Calculated properties

r2SCAN+rVV10 gives the reaction OH(surface) + 1/2 Br2(g) → Br(surface) + 1/2 O2(g) + 1/2 H2(g) on Br-substituted, OH-terminated amorphous InGaZnO4 (rearranged, 6.9 OH nm⁻² replaced) (1.16 nm² slab cell) (remark: not checked against measurements; a rebuilt layer, which a real surface needn't reach; one patch of a glass that a learned potential made) a mean reaction energy (from zero up to this coverage) of 1.41 eV.